First-principles data

Compound  Space group  Method  Remark  E$_f$ [eV/atom]
ZrSnTe4  Cmc21  PET-OMat-S+D3(BJ) (machine-learned potential)  -  -0.6
hexagonal Ni$_6$ZrGe$_6$  P6/mmm  PBEsol  -  -0.5
orthorhombic Li$_4$CaP$_2$  Cmmm  vdW-DF3-opt1  doubtful: it includes the strain energy of another functional's geometry  -0.7
Co3PtCu3  R3m  PBEsol  -  0.1
trigonal Sn$_6$Pd$_5$Au  P-3m1  PET-OMat-S (machine-learned potential)  -  -0.5
S4VW  #35  r2SCAN+D3(BJ)  -  -1.0
hexagonal PtCo$_3$  P-6m2  PBEsol  -  0.0
PtLi8  I4/mmm  PET-OMAD-S (machine-learned potential)  -  -0.2